Within r2SCAN+rVV10, a gain peak (mostly the bend of OH bonded to C and Hf) in the infrared difference spectrum (after less before, reacting groups only, field normal to the surface, 20 cm-1 line width) of the step O-HfCl3* + glycol → O-HfCl2(OCH2CH2OH)* + HCl (earlier: HfCl4 binds at O-H and loses Cl as HCl) on OH-terminated α-cristobalite SiO<sub>2</sub>(101) with 4.9 single Si-OH groups per nm² (1.6 nm² surface cell) (remark: not checked against measurements; the product may have lower forms) is found to have a gain in integrated IR intensity per cell, taken as that of one line of matching height of 9.6 km/mol.
Within r2SCAN+rVV10, a gain peak (mostly the Si-H stretch of SiH2 bonded to two O; the lower in wavenumber of 2 such) in the infrared difference spectrum (after less before, reacting groups only, field normal to the surface, 20 cm-1 line width) of the step O-H* + O-SiH2(NHtBu)* → (O)2SiH2* + tBuNH2 (earlier: SiH2(NHtBu)2 binds at O-H and loses NHtBu as tBuNH2) on amorphous InGaZnO4 with 6.9 OH per nm² (1.2 nm² cell) (remark: not checked against measurements; one small patch, and a learned potential made the glass; the product may have lower forms) is found to have a gain in integrated IR intensity per cell, taken as that of one line of matching height of 14 km/mol.
A gain peak (mostly the umbrella of CH3 bonded to C; the lower in wavenumber of 2 such) in the infrared difference spectrum (after less before, reacting groups only, field normal to the surface, 20 cm-1 line width) of the step AsH2C(CH3)3(g) → AsHC(CH3)3* + H* (at two bonded surface atoms (bare Al and bare As)) on AlAs(110), clean (1.4 nm² surface cell) was studied in r2SCAN+rVV10 (remark: not checked against measurements; the product may have lower forms), where its gain in integrated IR intensity per cell, taken as that of one line of matching height equals 2.6 km/mol.
Within r2SCAN+rVV10, a gain peak (mostly the umbrella of CH3 bonded to Si) in the infrared difference spectrum (after less before, reacting groups only, field normal to the surface, 20 cm-1 line width) of the step SiMe3(NMe2) → SiMe3* + NMe2* on W(110) (clean) (1.1 nm² surface cell) (remark: not checked against measurements; the product may have lower forms) is found to have a gain in integrated IR intensity per cell, taken as that of one line of matching height of 1.2 km/mol.
Within r2SCAN+rVV10, a gain peak (mostly the Si-H stretch of SiH bonded to three Si) in the infrared difference spectrum (after less before, reacting groups only, field normal to the surface, 20 cm-1 line width) of the step Si2H6(g) → SiH3* + SiH3* (at two bonded surface atoms (bare Ge and bare Ge)) on otherwise hydrogen-terminated Si(110) surface (1.3 nm² surface cell) (remark: not checked against measurements; the product may have lower forms) is found to have a gain in integrated IR intensity per cell, taken as that of one line of matching height of 14 km/mol.
Within r2SCAN+rVV10, a gain peak (mostly the N-H stretch of weakly hydrogen-bonded NH bonded to three Ga) in the infrared difference spectrum (after less before, reacting groups only, field normal to the surface, 20 cm-1 line width) of the step N-H* + HfCl4 → N-HfCl3* + HCl on GaN(10-10), with one NH2 on each top Ga and one H on each top N (1.0 nm² cell) (remark: not checked against measurements; the product may have lower forms) is found to have a gain in integrated IR intensity per cell, taken as that of one line of matching height of 29 km/mol.
A gain peak (mostly the umbrella of CH3 bonded to Si) in the infrared difference spectrum (after less before, reacting groups only, field normal to the surface, 20 cm-1 line width) of the step O-H* + SiMe3(NMe2) → O-SiMe3* + HNMe2 on hydroxylated α-Al<sub>2</sub>O<sub>3</sub>(1-102) surface with 4.1 terminal and 4.1 bridging OH groups per nm² (1.2 nm² surface cell) was studied in r2SCAN+rVV10 (remark: not checked against measurements; the product may have lower forms), where its gain in integrated IR intensity per cell, taken as that of one line of matching height equals 18 km/mol.
A gain peak (mostly the Mo-N stretch of N bonded to Mo and Si) in the infrared difference spectrum (after less before, reacting groups only, field normal to the surface, 20 cm-1 line width) of the step N-MoF5* + NH3 → N-MoF4(NH2)* + HF (earlier: MoF6 binds at N-H and loses F as HF; one surface proton had also moved) on β-Si<sub>3</sub>N<sub>4</sub>(0001) functionalized with NH<sub>2</sub> at 6.0/nm² and NH at 6.0/nm² (1.5 nm² surface cell) was studied in r2SCAN+rVV10 (remark: not checked against measurements; the product may have lower forms), where its gain in integrated IR intensity per cell, taken as that of one line of matching height equals 150 km/mol.
A gain peak (mostly the C-H stretch of CH bonded to two C and Ru; the higher in wavenumber of 2 such) in the infrared difference spectrum (after less before, reacting groups only, field normal to the surface, 20 cm-1 line width) of the step Ru(EtCp)2 → C14H17Ru* + H* (Ru(EtCp)2 dissociates at a C-H bond of an ethyl's CH3) on p(2×2)-O on Ir(111) at a quarter monolayer in fcc hollows (1.0 nm² surface cell) was studied in r2SCAN+rVV10 (remark: not checked against measurements; the product may have lower forms), where its gain in integrated IR intensity per cell, taken as that of one line of matching height equals 8.2 km/mol.
A gain peak (mostly the antisymmetric deformation of CH3 bonded to C; the lower in wavenumber of 2 such) in the infrared difference spectrum (after less before, reacting groups only, field normal to the surface, 20 cm-1 line width) of the step SiH3(NiPr2) → SiH3* + NiPr2* on bare Ru(0001) (1.0 nm² cell) was studied in r2SCAN+rVV10 (remark: not checked against measurements; the product may have lower forms), where its gain in integrated IR intensity per cell, taken as that of one line of matching height equals 4.7 km/mol.
Within r2SCAN+rVV10, a gain peak (mostly the umbrella of CH3 bonded to Mo and Si) in the infrared difference spectrum (after less before, reacting groups only, field normal to the surface, 20 cm-1 line width) of the step SiHMe3 → SiMe3* + H* on Mo(110) (clean) (1.1 nm² surface cell) (remark: not checked against measurements; the product may have lower forms) is found to have a gain in integrated IR intensity per cell, taken as that of one line of matching height of 2.1 km/mol.
Within r2SCAN+rVV10, a gain peak (mostly the O-H stretch of OH bonded to two Zr) in the infrared difference spectrum (after less before, reacting groups only, field normal to the surface, 20 cm-1 line width) of the step O-H* + HfCl4 → O-HfCl3* + HCl on hydroxylated monoclinic ZrO2(-111), with 4.5 bridging OH per nm² (1.3 nm² cell) (remark: not checked against measurements; the product may have lower forms) is found to have a gain in integrated IR intensity per cell, taken as that of one line of matching height of 22 km/mol.
Within r2SCAN+rVV10, a gain peak (mostly the umbrella of CH3 bonded to Al) in the infrared difference spectrum (after less before, reacting groups only, field normal to the surface, 20 cm-1 line width) of the step O-H* + AlMe3 → O-AlMe2* + CH4 on hydroxylated monoclinic HfO<sub>2</sub>(-111) with terminal and bridging OH densities of 2.3 and 2.3 nm⁻² respectively (1.3 nm² surface cell) (remark: not checked against measurements; the product may have lower forms) is found to have a gain in integrated IR intensity per cell, taken as that of one line of matching height of 17 km/mol.
Within r2SCAN+rVV10, a gain peak (mostly the Si-H stretch of SiH3 bonded to Si; the lower in wavenumber of 2 such) in the infrared difference spectrum (after less before, reacting groups only, field normal to the surface, 20 cm-1 line width) of the step Si2H6(g) → Si2H5* + H* (at the two atoms of one dimer (bare Si and bare Si)) on Si<sub>0.5</sub>Ge<sub>0.5</sub>(001)-2×1 (clean) (2.5 nm² surface cell) (remark: not checked against measurements; the product may have lower forms) is found to have a gain in integrated IR intensity per cell, taken as that of one line of matching height of 22 km/mol.
A gain peak (mostly the rock of CH3 bonded to N; the 2nd highest in wavenumber of 3 such) in the infrared difference spectrum (after less before, reacting groups only, field normal to the surface, 20 cm-1 line width) of the step C-H* + Hf(NMe2)4 → C-Hf(NMe2)3* + HNMe2 on diamond(111), with one H on each top C atom (0.9 nm² cell) was studied in r2SCAN+rVV10 (remark: not checked against measurements; the product may have lower forms), where its gain in integrated IR intensity per cell, taken as that of one line of matching height equals 9.9 km/mol.
A gain peak (mostly the rock of CH3 bonded to N; the lower in wavenumber of 2 such) in the infrared difference spectrum (after less before, reacting groups only, field normal to the surface, 20 cm-1 line width) of the step Hf(NMe2)4 → Hf(NMe2)3* + NMe2* on clean Ge(100)-p(2×2) with buckled dimers (1.3 nm² surface cell) was studied in r2SCAN+rVV10 (remark: not checked against measurements; the product may have lower forms), where its gain in integrated IR intensity per cell, taken as that of one line of matching height equals 2.3 km/mol.